Simulation summary

With r2SCAN, we obtain for CsKSSe (P3m1) a calculated E_gap of 1.46 eV. With HSE06, we obtain for O substituting for C (site 1 of 2) in Nb4WC2N3 (P3m1) (1 in 8) a mean density of states in a window of roughly ±0.4 eV centred on EF of 0.199 states/eV per atom.